When InRh6Zr5 [Immm, No. 71] is calculated with DFT (r2SCAN), the mean atoms-in-molecules (AIM) charge on Zr is 1.63 e, the mean atoms-in-molecules (AIM) charge on Rh is -1.40 e and the mean atoms-in-molecules (AIM) charge on In is 0.25 e. When Ac4CeN5 [I4, No. 79] is calculated with DFT (r2SCAN), the mean atoms-in-molecules (AIM) charge on Ce is 1.82 e, the mean atoms-in-molecules (AIM) charge on Ac is 1.90 e and the mean atoms-in-molecules (AIM) charge on N is -1.88 e. When Tl3PbCd2F9 [P-3m1] is calculated with DFT (r2SCAN), the mean atoms-in-molecules (AIM) charge on Tl is 0.88 e, the mean atoms-in-molecules (AIM) charge on Pb is 1.61 e, the mean atoms-in-molecules (AIM) charge on Cd is 1.48 e and the mean atoms-in-molecules (AIM) charge on F is -0.80 e. When LaPd4Sb2 [P42/mnm] is calculated with DFT (r2SCAN), the mean atoms-in-molecules (AIM) charge on La is 1.56 e, the mean atoms-in-molecules (AIM) charge on Pd is -0.35 e and the mean atoms-in-molecules (AIM) charge on Sb is -0.08 e. We ran DFT (r2SCAN) on Ba2CdH6O6 [P2_1/c, No. 14] and found that its mean atoms-in-molecules (AIM) charge on Ba is 1.64 e, its mean atoms-in-molecules (AIM) charge on Cd is 1.30 e, its mean atoms-in-molecules (AIM) charge on O is -1.31 e and its mean atoms-in-molecules (AIM) charge on H is 0.55 e. When AlLu3O6 [R-3, No. 148] is calculated with DFT (r2SCAN), the mean atoms-in-molecules (AIM) charge on Lu is 2.18 e, the mean atoms-in-molecules (AIM) charge on Al is 2.59 e and the mean atoms-in-molecules (AIM) charge on O is -1.52 e. We ran r²SCAN+rVV10 on AlIrSr2 [R3m, No. 160] and found that its mean atoms-in-molecules (AIM) charge on Sr is 0.94 e, its mean atoms-in-molecules (AIM) charge on Ir is -3.26 e and its mean atoms-in-molecules (AIM) charge on Al is 1.37 e. We ran DFT (r2SCAN) on κ-sodium disilicate and found that its mean atoms-in-molecules (AIM) charge on Na is 0.89 e, its mean atoms-in-molecules (AIM) charge on Si is 3.32 e and its mean atoms-in-molecules (AIM) charge on O is -1.68 e.